## zinc-blende CdTe in #216, As atom occupying a Te lattice site, in its lowest form at each charge
DFT-r2SCAN results
remark: not checked against measurements
diagonal component of the isotropic elastic dipole tensor, P11 = P22 = P33 (charge state -1, EF at VBM, positive for lattice expansion): -4.1 eV

## zinc-blende AlAs in F-43m, interstitial Ag, in the lowest form on its migration path
DFT-r2SCAN results
remark: a rival form or path lies close; not checked against measurements
diagonal component of the isotropic elastic dipole tensor, P11 = P22 = P33 (charge state +1, EF at VBM, positive for lattice expansion): 6.5 eV

## zinc-blende GaAs in F-43m, interstitial Cr, in the lowest form on its migration path
DFT-HSE06 results
remark: the same calculation in r2SCAN missed its lab check
diagonal component of the isotropic elastic dipole tensor, P11 = P22 = P33 (charge state +1, EF at VBM, positive for lattice expansion): 6.3 eV

## zinc-blende Si0.5Ge0.5, Fe atom occupying a Si lattice site, an ordered alloy, in its lowest form at each charge
DFT-HSE06 results
remark: not checked against measurements
diagonal component of the isotropic elastic dipole tensor, P11 = P22 = P33 (charge state -1, EF at VBM, positive for lattice expansion): 2.1 eV

## MgO in Fm-3m, Rh on Mg's site, in its lowest form at each charge
DFT-r2SCAN results
remark: not checked against measurements
diagonal component of the isotropic elastic dipole tensor, P11 = P22 = P33 (charge state +1, EF at VBM, positive for lattice expansion): 1.2 eV

## zinc-blende GaSb in #216, Ga antisite on the Sb site, in its lowest form at each charge
DFT-r2SCAN results
remark: not checked against measurements
diagonal component of the isotropic elastic dipole tensor, P11 = P22 = P33 (charge state -2, EF at VBM, positive for lattice expansion): -3.1 eV

## cubic CaF2, K interstitial, in the lowest form on its migration path
DFT-HSE06 results
remark: not checked against measurements
diagonal component of the isotropic elastic dipole tensor, P11 = P22 = P33 (charge state +1, EF at VBM, positive for lattice expansion): 11.2 eV

## zinc-blende ZnSe in F-43m, Li on Zn's site, in its lowest form at each charge
DFT-HSE06 results
remark: not checked against measurements
diagonal component of the isotropic elastic dipole tensor, P11 = P22 = P33 (charge state -1, EF at VBM, positive for lattice expansion): -0.5 eV

## cubic BAs, Cr interstitial, in the lowest form on its migration path
DFT-PBEsol results
remark: not checked against measurements
diagonal component of the isotropic elastic dipole tensor, P11 = P22 = P33 (charge state +1, EF at VBM, positive for lattice expansion): 11.4 eV

## diamond-cubic Ge in #227, substitutional S dopant, in its lowest form at each charge
DFT-HSE06 results
diagonal component of the isotropic elastic dipole tensor, P11 = P22 = P33 (charge state +1, EF at VBM, positive for lattice expansion): 2.4 eV

## cubic ZnS, Sc atom occupying a Zn lattice site, in its lowest form at each charge
DFT-HSE06 results
remark: not checked against measurements
diagonal component of the isotropic elastic dipole tensor, P11 = P22 = P33 (charge state +1, EF at VBM, positive for lattice expansion): 6.0 eV

## cubic ZnTe, Co atom occupying a Zn lattice site, in its lowest form at each charge
DFT-HSE06 results
remark: not checked against measurements
isotropic elastic dipole in charge state 0 (positive for lattice expansion): -0.4 eV

## BN in F-43m, Ti on B's site, in its lowest form at each charge
DD-r²SCAN results
remark: not checked against measurements
diagonal component of the isotropic elastic dipole tensor, P11 = P22 = P33 (charge state -1, EF at VBM, positive for lattice expansion): 34.4 eV

## zinc-blende GaP, Mg atom occupying a Ga lattice site, in its lowest form at each charge
DFT-r2SCAN results
remark: not checked against measurements
diagonal component of the isotropic elastic dipole tensor, P11 = P22 = P33 (charge state -1, EF at VBM, positive for lattice expansion): 3.8 eV

## B1 ZrN, Li atom occupying a Zr lattice site
DFT-PBEsol results
remark: not checked against measurements
diagonal component of the isotropic elastic dipole tensor, P11 = P22 = P33 (positive for lattice expansion): -5.3 eV